Calculated properties

Calculations on interstitial N diffusion in cuprite Cu₂O (path: the lowest for long-range travel, charge +1) with DD-r2SCAN (remark: a rival form or path lies close; the supercell may bias an open shell's anisotropy; not checked against measurements) yield a slope of the migration barrier with tensile biaxial strain in the (001) plane (minimum over orientations) of -11 meV/%, a slope of the migration barrier with tensile biaxial strain in the (001) plane (maximum over orientations) of 50 meV/%, a slope of the migration barrier with tensile strain under uniaxial stress along [110] (minimum over orientations) of -28 meV/% and a slope of the migration barrier with tensile strain under uniaxial stress along [110] (maximum over orientations) of 45 meV/%.